[MACE-MPA-0 (machine-learned potential)] ordered Ge₀.₉Si₀.₁ (No. 160), -2% axial strain in the [112̄0] direction: volume = 22.8 Å³ per atom
[PET-MAD-S 1.6 (machine-learned potential)] α-titanium (No. 194), (0001) in-plane biaxial strain of +1.6%: lowest optical phonon at the zone centre (negative if imaginary) = 113.0 cm⁻¹
[r2SCAN+rVV10] ZnIn2S4 (P63mc), -3% uniaxial strain along [1-100]: energy relative to the unstrained cell = 5.450 meV/atom, uniaxial stress, positive in tension = -2.505 GPa
[Stillinger-Weber (force field)] Cd₆S₂SeTe₃ (No. 8), (001) in-plane biaxial strain of -1%: volume = 29.3 Å³ per atom
[LDA] NbMo2Si6 (C2/m) (remark: doubtful: it includes the strain energy of another functional's geometry): formation energy = -0.55 eV per atom
[PBEsol] Ti₂ZrSe₆, two-dimensional structure: mean distance to the nearest neighbour = 2.549 Å, height between the outermost atoms = 3.210 Å, lattice constant a = 3.563 Å, lattice constant b = 18.46 Å, mean distance from the Ti site to its 6 nearest neighbours = 2.549 Å
[Stillinger-Weber (force field)] ordered Cd₀.₅Hg₀.₅S (No. 115): shear modulus (Hill average) = 32.34 GPa, Young's modulus (Hill average) = 83.16 GPa, elastic constant C11 = 110.7 GPa, elastic constant C12 = 34.88 GPa, elastic constant C13 = 47.77 GPa, elastic constant C33 = 99.89 GPa
[HSE06] Lu₃La₃Ga₂O₁₀ (No. 42), at the lattice parameters of Eu₃La₃Ga₂O₁₀: calculated band gap = 1.52 eV